## α-cristobalite SiO2(101) with 4.9 Q³ silanols/nm², C atom (in C4H11NSi; bonded to 2 H and N) of the adsorbed product of the step O-SiMe2(NMe2)* + H → O-SiMe2(NMeCH2)* + H2 (earlier: SiMe2(NMe2)2 binds at O-H and loses NMe2 as HNMe2), coverage 0.61 per nm²
r2SCAN ΔSCF on r2SCAN+rVV10 geometries results
remark: its lab check passed, but had no case like this; the product may have lower forms; about the mean of a spin-split line
C 1s core ionization energy (relative to the vacuum level of the surface with no adsorbate, calibrated using one experimental peak): 290.58 eV